Calculated properties

[MACE-MPA-0 (machine-learned potential)] MnFeNiGa (space group F-43m): compression modulus = 154 GPa
[HSE06+D3] α-Cl6W, at 2 GPa: calculated minimum direct band gap = 2.561 eV